According to r2SCAN+rVV10, the reaction Ge-Se + H2 → Ge-H + H-Se of one molecule with one Ge-Se bond in amorphous GeSe (at one 2.52 Å bond picked as typical, with the attacked Ge bonded to 3 Se, and the leaving Se to 2 Ge at an angle of 109° to the bond, before the molecule comes) (remark: a learned potential made the glass) has a Bader charge of the attacked Ge of 0.70 e and a Bader charge of the leaving Se of -0.66 e.